Calculated properties

When Al at the Σ19 (116)[1-10] symmetric tilt grain boundary in bcc Mo (substituting on the most compressed Mo site, one solute atom per 0.61 nm²) is calculated with r2SCAN meta-GGA (remark: this method missed its lab check), the segregation energy from a substitutional site in bulk Mo (negative if bound) is -0.67 eV.